First-principles data

Mo3Pt (P63/mmc) by r2SCAN → net magnetization 0.00 μB/atom
Al2 Cu1 N5 Si2 (P2₁, no. 4) by r2SCAN → net magnetization 0.00 μB/atom
O4 Ti1 V1 (Cmmm, no. 65) by r2SCAN (remark: the magnetic order is undecided) → net magnetization 0.17 μB/atom
Ag1 Co3 Cr1 Se5 (Cm, no. 8) by r2SCAN → net magnetization 0.00 μB/atom
AuScS2 (R-3m) by PBE → net magnetization 0.00 μB/atom
Cu3MoO6 (P1) by r2SCAN → net magnetization 0.00 μB/atom
HoRh2H2 (P6/mmm) by r2SCAN (remark: 4f moments left out) → net magnetization 0.00 μB/atom
Cr1 Hf2 Mn2 N5 (P2₁/m, no. 11) by r2SCAN+rVV10 → net magnetization 0.00 μB/atom
Li2NbCoAs2 (P-4m2) by r2SCAN → net magnetization 0.00 μB/atom
Bi4 La3 Li3 (I-43d, no. 220) by r2SCAN → net magnetization 0.00 μB/atom
Li2 Mn1 O1 Se1 (P4/mmm, no. 123) by r2SCAN+rVV10 → net magnetization 0.00 μB/atom
Rb2Pb2O3 (P42/nnm) by r2SCAN+rVV10 → net magnetization 0.00 μB/atom
Co1 O4 Ru1 (I4₁md, no. 109) by r2SCAN+U → net magnetization 0.05 μB/atom
I5 La2 (P2₁/m, no. 11) by r2SCAN+rVV10 → net magnetization 0.14 μB/atom
Cu3 K2 O6 Sc1 (R-3m, no. 166) by r2SCAN → net magnetization 0.00 μB/atom
Ti2NiAl4Si2 (I4/mmm) by r2SCAN → net magnetization 0.00 μB/atom
Fe2CrO4 (Imma) by r2SCAN+U → net magnetization 0.29 μB/atom [experiment: Fe2CrO4 (spinel, Fd-3m): saturation moment per atom 0.29 μB (approximate)]
KCuAu3Zn (P-6m2) by r2SCAN → net magnetization 0.00 μB/atom
Gd2 Pd5 S8 (P-4m2, no. 115) by r2SCAN → net magnetization 0.00 μB/atom
Br2 I2 W1 (Cmmm, no. 65) by r2SCAN+U+rVV10 → net magnetization 0.40 μB/atom
EuNiSi (I41md) by r2SCAN → net magnetization 0.00 μB/atom
Ga2 Ni2 Ti1 V1 (P6₃/mmc, no. 194) by r2SCAN → net magnetization 0.00 μB/atom
Cs2BiTaO6 (Fm-3m) by r2SCAN+rVV10 → net magnetization 0.00 μB/atom
RbF·2H2O (Ama2) by r2SCAN+rVV10 → net magnetization 0.00 μB/atom
ThIr (Cmcm) by r2SCAN → net magnetization 0.00 μB/atom
RbNaSb2O6 (C2/m) by r2SCAN+rVV10 → net magnetization 0.00 μB/atom
Cl5 Mo1 N10 Tc1 (Pm, no. 6) by r2SCAN → net magnetization 0.12 μB/atom
Mo1 Os2 Re1 (Cmcm, no. 63) by r2SCAN → net magnetization 0.00 μB/atom
LaNiH7 (P63/mmc) by r2SCAN → net magnetization 0.00 μB/atom
α-copper iodate by r2SCAN+rVV10 → net magnetization 0.00 μB/atom
Ge1 Mn1 Te4 Tl2 (I-42m, no. 121) by PBE → net magnetization 0.00 μB/atom
BeB5Se (C2/m) by r2SCAN+rVV10 → net magnetization 0.00 μB/atom